| compound | symmetry | theory | net spin moment [μB/atom] | experiment |
|---|---|---|---|---|
| thiospinel copper thiochromite | - | r2SCAN | 0.73 | saturation moment per atom = 0.71 μB (spinel, approximate value) |
| AgFe2OF5 | #38 | r2SCAN+U | 0.00 | - |
| K2PtCl5 | P4/mmm | HSEsol | 0.00 | - |
| sodium barium orthovanadate | #9 | r2SCAN+rVV10 | 0.00 | - |
| thallium magnesium chloride | #62 | r2SCAN+rVV10 | 0.00 | - |
| Lu2TiO5 | #62 | r2SCAN | 0.00 | - |
| TlBa2NbO6 | P4mm | HSE06 | 0.00 | - |
| V3O5F | #6 | r2SCAN+U+rVV10 | 0.44 | - |
| PdSe2I | Pmma | r2SCAN | 0.00 | - |
| Ta4Os2Ge3 | #38 | r2SCAN | 0.00 | - |
| CdZnNI | #62 | r2SCAN | 0.00 | - |
| BiRhTe | #198 | PBE | 0.00 | - |